crystal & symmetry & case & functional & remark & surface energy σ [J/m^2] \\
\hline
FeIn$_2$S$_4$(101) surface & No. 121 & d$_{slab}$ = 4.9 Å & LDA+SOC & doubtful: it includes the strain energy of another functional's geometry & 0.42 \\
CaH2F4 & Fddd & (010) surface, 7.5 Å film & HSE & - & 0.39 \\